{"formula": "hexagonal Li2AlNbO4", "sg": "P63/mmc, hexagonal", "xc": "HSE06", "calculated electronic band gap [eV]": 2.78}
{"formula": "tetragonal In12Ga4BiP15", "sg": "P-4m2, tetragonal", "xc": "r2SCAN", "net magnetization [μ_B/atom]": 0.00}
{"formula": "monoclinic NaLuI4", "sg": "P2/c, monoclinic", "xc": "HSE06", "volume [Å3/atom]": 43.1}
{"formula": "In2Se3", "sg": "Fddd", "case": "neutral In vacancy, In-rich", "xc": "r²SCAN+rVV10", "ΔEf [eV]": 3.43}
{"formula": "NbNi4IrCuTe2", "sg": "I-4m2", "xc": "r2SCAN", "formation energy from the elements [eV/atom]": -0.19}
{"formula": "orthorhombic LaOs2B2", "sg": "Fddd, orthorhombic", "case": "(110) facet", "xc": "r²SCAN+rVV10", "work function Φ [eV]": 4.37}
{"formula": "trigonal Ag13Te", "sg": "P3, trigonal", "xc": "r²SCAN+rVV10", "mass density [g/cc]": 9.74, "energy relative to competing phases [meV atom⁻¹]": 23, "cohesion energy [eV/atom]": 3.12, "D(EF) [per eV per atom]": 0.22}
{"formula": "tetragonal Zr5Ta4C5N4", "sg": "I4/mmm, tetragonal", "xc": "r2SCAN", "volume [Å3/atom]": 11.8}
{"formula": "tetragonal MgAl2GeP4", "sg": "I-42m, tetragonal", "xc": "derived from HSE06, and from the study of doping limits (r²SCAN, against HSE06's band edges)", "Fermi energy range ΔEF between the two doping limits [eV]": 0.67}
{"formula": "Hg3CdS4", "sg": "I-42m", "xc": "r²SCANh", "formation energy from the elements [eV/atom]": -0.39}
{"formula": "cubic Ta3Al3C", "sg": "Fd-3m, cubic", "case": "(110) facet", "xc": "r2SCAN", "γ_surf [J/m^2]": 2.26}
{"formula": "triclinic Mg8InTe6Se3", "sg": "P1, triclinic", "case": "anion: Te", "xc": "HSEsol", "ΔE_hydrolysis (to H2Te) [eV per H₂O]": -0.38}
{"formula": "orthorhombic ScInTe3", "sg": "Pnma, orthorhombic", "xc": "r2SCAN", "energy relative to competing phases [meV atom⁻¹]": -1}
{"formula": "half-Heusler NiZnSb", "xc": "r2SCAN", "shear modulus [GPa]": 43, "elastic modulus (E) [GPa]": 114}
{"formula": "YCu4Al8", "sg": "I4/mmm", "xc": "r2SCAN", "net magnetization [μ_B/atom]": 0.00}
{"formula": "triclinic BC18O2F15", "sg": "P-1, triclinic", "xc": "r²SCAN+rVV10", "shear modulus [GPa]": 4, "elastic modulus (E) [GPa]": 11}